Simulation summary

Q: What does r2SCAN give for Bi at the Σ5 (310)[001] symmetric tilt grain boundary in fcc Cu (one solute atom per 0.81 nm²) (remark: not checked against measurements)?
A: The solute segregation energy at the fracture surface, lowest-energy site of both surfaces, relative to a substitutional site in bulk Cu (negative means attraction to the surface) is -3.27 eV.